Calculated properties

r²SCAN predicts that interstitial Li in YCo(CN)6 [P63/mmc] has a binding energy of an extra lithium atom to the host lattice of 0.20 eV, an insertion voltage V_ins (one Li atom added) of 0.20 V, a ΔV_rel(Li_i) of -1.0 Å^3 and a net spin moment change of the simulation cell after inserting one lithium atom of 1 Bohr magnetons. r²SCAN gives a lithium interstitial in MgCdO₂ [R3̄m] (remark: may include the filling of a band) a binding energy of an extra lithium atom to the host lattice of -1.22 eV and an insertion voltage V_ins (one Li atom added) of -1.22 V. r²SCAN predicts that a lithium interstitial in TaPd₅Au₂ [I4/mmm] has a binding energy of an extra lithium atom to the host lattice of -1.27 eV, an insertion voltage V_ins (one Li atom added) of -1.27 V, a ΔV_rel(Li_i) of 15.2 Å^3 and a net spin moment change of the simulation cell after inserting one lithium atom of 0.00 Bohr magnetons. r²SCAN predicts that a lithium interstitial in L13 Pt₃Cu has a binding energy of an extra lithium atom to the host lattice of -0.85 eV, an insertion voltage V_ins (one Li atom added) of -0.85 V, a ΔV_rel(Li_i) of 9.3 Å^3 and a net spin moment change of the simulation cell after inserting one lithium atom of 0.00 Bohr magnetons. r²SCAN predicts that a lithium interstitial in A15 Nb₃Si [Pm3̄n] has a binding energy of an extra lithium atom to the host lattice of -2.57 eV, an insertion voltage V_ins (one Li atom added) of -2.57 V, a ΔV_rel(Li_i) of 13.4 Å^3 and a net spin moment change of the simulation cell after inserting one lithium atom of 0.00 Bohr magnetons. r²SCAN gives a lithium interstitial in Ni₄B₃ [C2/c] a binding energy of an extra lithium atom to the host lattice of -1.18 eV, an insertion voltage V_ins (one Li atom added) of -1.18 V, a ΔV_rel(Li_i) of 11.6 Å^3 and a net spin moment change of the simulation cell after inserting one lithium atom of 0.00 Bohr magnetons. r²SCAN predicts that a lithium interstitial in orthorhombic dimolybdenum carbide has a binding energy of an extra lithium atom to the host lattice of -2.91 eV, an insertion voltage V_ins (one Li atom added) of -2.91 V, a ΔV_rel(Li_i) of 7.7 Å^3 and a net spin moment change of the simulation cell after inserting one lithium atom of 0.00 Bohr magnetons. SCAN predicts that a lithium interstitial in columbite-type magnesium metavanadate has a binding energy of an extra lithium atom to the host lattice of 2.00 eV, an insertion voltage V_ins (one Li atom added) of 2.00 V, a ΔV_rel(Li_i) of 5.4 Å^3 and a net spin moment change of the simulation cell after inserting one lithium atom of 1 Bohr magnetons. r²SCAN gives a lithium interstitial in VMo₂C₂ [R3̄m] a binding energy of an extra lithium atom to the host lattice of -3.43 eV, an insertion voltage V_ins (one Li atom added) of -3.43 V, a ΔV_rel(Li_i) of 9.7 Å^3 and a net spin moment change of the simulation cell after inserting one lithium atom of 0.00 Bohr magnetons.